| compound | symmetry | case | method | result |
|---|---|---|---|---|
| aluminium nitride | P6₃mc, no. 186 | ordered alloy with Sc substituting for 1 of 4 Al atoms, wurtzite structure, neutral Al3ScN4 cell of symmetry P3m1, Sc fills whole (0001) planes, in tension along [0001], other stresses relaxed | PBEsol | true tensile stress at 1% strain 2.29 GPa; true tensile stress at 2.5% strain 6.04 GPa; true tensile stress at 5% strain 12.7 GPa; true tensile stress at 7.5% strain 19.4 GPa; true tensile stress at 10% strain 25.6 GPa; true tensile stress at 12.5% strain 30.6 GPa |
| elemental silicon | Fd3̄m, no. 227 | ordered alloy with Sb substituting for 1 of 16 Si atoms, neutral Si15Sb cell of symmetry F-43m, in tension along [111], other stresses relaxed | PBEsol | true tensile stress at 1% strain 1.25 GPa; true tensile stress at 2.5% strain 3.20 GPa; true tensile stress at 5% strain 6.50 GPa; true tensile stress at 7.5% strain 9.92 GPa; true tensile stress at 10% strain 13.0 GPa; true tensile stress at 12.5% strain 15.1 GPa |
| gallium monoarsenide | F4̄3m, no. 216 | under a constant hydrostatic pressure of 4 GPa, in tension along [100], other stresses relaxed, stress and strain counted from the hydrostatic state | RPBE | true tensile stress at 15% strain 12.6 GPa; true tensile stress at 17.5% strain 14.4 GPa; true tensile stress at 20% strain 15.9 GPa; true tensile stress at 22.5% strain 17.0 GPa; true tensile stress at 25% strain 17.8 GPa; true tensile stress at 27.5% strain 18.4 GPa |